Simulation summary

crystal	symmetry	system	functional	result
trigonal C5 Si4 Sn1	P3m1, trigonal	-	HSE06@PBE	calculated minimum direct band gap 3.540 eV
Sn2GeSiO8	Pm	+1.5% biaxial strain in the (001) plane, other dimensions held	DFT-PBE	mean NN distance 1.932 angstrom; shortest Si nearest-neighbour distance 1.782 angstrom; d$_{max}$ from Si to its first coordination shell 1.950 angstrom